compound	space group	functional	energy of formation [eV per atom]
Tl8Ge5O14	R-3c	HSE06 hybrid DFT	-1.30